CdHgZn2S4 (Cm), -1.5% uniaxial strain along [010]
functional: r²SCAN
longest center-to-vertex distance in the S coordination polyhedron: 2.551 Å
average Poisson strain: 0.473 %

tetragonal ordered Mg<sub>0.75</sub>Zn<sub>0.25</sub>ZrRh (I4mm, No. 107)
functional: r²SCAN+rVV10
formation enthalpy: -0.54 eV/atom